{"formula": "ZnO(0001) (wurtzite, hydroxylated, 5.6 bridging OH/nm²)", "case": "surface Zn atom (bonded to 5 O; 1.2 Å below the adsorbate-free surface's top heavy atom; one of 2 alike) beside the adsorbed product of the step O-H* + O-InMe2* → (O)2InMe* + CH4 (earlier: InMe3 binds at O-H and loses Me as CH4), surface coverage 0.92 nm⁻²", "xc": "HSE06 ΔSCF on r²SCAN+rVV10 geometries", "remark": "its lab check passed, but had no case like this; the slab has an unscreened polarization field; the slab's own field lowers the top's lines by roughly 0.2 eV against the substrate's; the product may have lower forms", "core-level Zn 2p3/2 binding-energy shift (relative to the substrate's own line) [eV]": -0.10}